Calculated properties

PdSi (Pnma), unsupported (010) film with a thickness of 0.17 nm, made, thickness of 1 atomic plane; RPBE on rescaled r²SCAN geometries (remark: as cut, the layer is separate chains rather than a bonded sheet; partly reconstructed from the ideal cut); N(EF): 0.917 states/(eV atom)
hydroxylated α-cristobalite SiO2(101) (single silanols, 4.9 OH/nm²), C atom (in C7H14HfN3; bonded to 3 H and N; one of 2 alike) of the adsorbed product of the step O-Hf(C5H5)(NMe2)2* + N2H4 → O-Hf(C5H5)(NMe2)(NHNH2)* + HNMe2 (earlier: HfCp(NMe2)3 binds at O-H and loses NMe2 as HNMe2), adsorbate coverage of 0.61 per nm²; PBEsol ΔSCF on r²SCAN+rVV10 geometries (remark: its lab check passed, but had no case like this; the product may have lower forms); C 1s binding energy (referenced to the vacuum level of the adsorbate-free surface, calibrated to one measured line): 291.09 eV
complexation reaction [MoO4]²⁻ + C6H6O3 = [MoO3(C6H5O3)(OH)]²⁻ in water, ligand, in any protonation state: maltolate; ωB97M-V/SMD//B3LYP-D4 with no outer waters (remark: not checked against measurements, and ωB97M-V/SMD's mean absolute error on binding constants is 9.3 log units); log10(Keq) at T = 25 °C: -6.5; ΔrG° at 25 °C: 37.0 kJ mol⁻¹
ordered ZnSe0.25S0.75 (P-43m), arsenic on the sulfur site, ordered alloy, at the chemical-potential limit that minimizes the defect formation energy, μ_As = -0.22 eV and μ_S = -1.75 eV referenced to the elements; r²SCAN with HSE06 band edges + a polaron self-interaction correction (remark: not checked against measurements); formation energy at the VBM for charge state 0: 1.09 eV
hydroxylated bixbyite In2O3(111), OH_br density = 3.4 nm⁻² (br = bridging), reaction O-InMe2* + O3 → O-InMe(OOOMe)* (oxidant's insertion; following O-H* + InMe3 → O-InMe2* + CH4; the grafted In is bonded to one O and one OH of the surface), cell cross-section 1.78 nm² parallel to the surface; RPBE//r²SCAN+rVV10 (remark: not checked against measurements); reaction energy with the separated reactants as the zero of energy, to the product: -2.21 eV
HfO2 (Pca21), pair made of titanium on the hafnium site and hydrogen at an interstitial site, charge +2, spin 1/2, about C1 symmetry, nucleus: Ti with 7 O at 1.89 to 2.43 Å and 1 H at 2.33 Å, part of the defect, 2.07 Å from the atom with the most spin; DD-PBE0 on HSE06 geometries (remark: the electron may be partly the host's own); ∫(ρ↑ − ρ↓) dV over the atom's Voronoi cell: -0.042 electrons
bulk GaN (P63mc) in which tin occupies 2.78% of the nitrogen positions (impurity density 1.2×10²¹ cm⁻³), periodic charge-neutral doping, pristine r2SCAN lattice constants, SOC not included; r²SCAN (remark: not checked against measurements; one dopant per cell can't show mixed charge states); host-band free-carrier density normalised to the dopant density: 0.00
hydroxylated α-Al2O3(0001), with 15.3 bridging OH per nm², then modified (OH replaced by Cl: 0.7 per nm²), recoil ejection of Cl from the surface, kick along the outward normal to the Cl atom, which has 1 Cl-Al bond to the surface and is outermost, 1.37 nm² cell at 0 K, one trajectory after a recoil of 6.358 eV; r²SCAN molecular dynamics; E⊥(Cl) at t = 8.8 fs: 6.13 eV; E⊥(Cl) at t = 17.8 fs: 5.69 eV; E⊥(Cl) at t = 26.8 fs: 5.22 eV; E⊥(Cl) at t = 37.3 fs: 4.70 eV; E⊥(Cl) at t = 46.3 fs: 4.30 eV; E⊥(Cl) at t = 56.8 fs: 3.91 eV